With r2SCAN with HSE06 band edges, we obtain for Ge-site Sb (Sb$_{Ge}$) in β-trigermanium tetranitride (chemical potential limit: equilibrium with host decomposition phases) a ΔE$_{f}$(q = +1) with the Fermi energy at the VBM of 0.68 eV and a ΔE$_{f}$(q = -1) with the Fermi energy at the VBM of 6.63 eV.
With r2SCAN+rVV10, we obtain for a C$_{2}$H$_{5}$KN$_{3}$O$_{3}$PS$_{2}$(0 1 0) slab (P-1, no. 2) (terminated by H over HO) an energy of filled surface states above the top of the valence band of 0.20 eV and a direction-averaged surface stress (tensile positive) of 0.1 N/m.
Calculations on F on S's site in AlPS4 (P-42c) with r2SCAN+rVV10 with HSE06 band edges yield a ZPL position for hole capture by a center of charge -1 of 1.95 eV, a Franck–Condon relaxation energy on hole trapping by the -1 charge state of 0.91 eV, a mean phonon energy of the q → q + 1 hole-capture transition with q = -1 of 32 meV, a Huang–Rhys factor (lower bound) for hole capture in the -1 charge state of 28.8, a classical hole capture barrier (q = -1) of 0.30 eV and a vertical emission energy for radiative hole capture by the -1 state of 1.04 eV.
Calculations on Te-site F (F$_{Te}$) in HgZnTe$_{2}$ (P-4m2, no. 115) (optimal growth conditions for forming the defect) with r2SCAN+rVV10 with HSE06 band edges yield a defect formation energy E^f for a mid-gap Fermi level of 1.41 eV.
With r2SCAN+U, we obtain for a disordered solid solution of Co$_{0.5}$Mg$_{0.5}$F$_{2}$ (P4$_{2}$/mnm, no. 136) a mean Co–F NN distance of 2.04 Å and a mean Mg–F NN distance of 2.00 Å.
Calculations on a Ni$_{3}$Sn(1 0 0) slab (Pmmn, no. 59) (terminated by Ni$_{3}$Sn over Ni$_{3}$Sn) with DFT-r2SCAN yield a WF of 4.79 eV.
With DFT-r2SCAN, we obtain for CoPd2Se2 (Ibam) a formation enthalpy of -0.25 eV atom⁻¹.
Calculations on Sb-site N (N$_{Sb}$) in KSb (P2$_{1}$/c, no. 14) (Wyckoff position 4e at (0.32, 0.6, 0.29)) with r2SCAN+rVV10 with HSE06 band edges yield a number of unpaired electrons (q = +1) of 1, a number of unpaired electrons (q = 0) of 0.00 and a number of unpaired electrons (q = -1) of 1.
Calculations on a neutral vacancy on the B sublattice in CuB2S4O16 (P-1) (B-rich conditions) with DFT-r2SCAN yield a formation energy of 9.51 eV.
With r2SCAN+rVV10, we obtain for Na2PaBr6 (P42/mnm) an atomic volume of 33.0 A^3/atom.
With r2SCAN+U+rVV10, we obtain for Ti$_{3}$ICl$_{7}$ (Cm, no. 8) an energy per unit area required to peel a layer from the bulk of 10.4 meV/Å², an energy cost per atom of exfoliating a layer of 43 meV atom⁻¹ and an exfoliation energy from a more stable stacking of 10.8 meV/Å².
With r2SCAN+rVV10 with HSE06 band edges, we obtain for the Zn vacancy (V$_{Zn}$) in Mg$_{2}$ZnTe$_{3}$ (Cc, no. 9) a double acceptor level (-/2-) above E$_{v}$ of 1.31 eV and a double acceptor level (-/2-) below E$_{c}$ of 1.62 eV.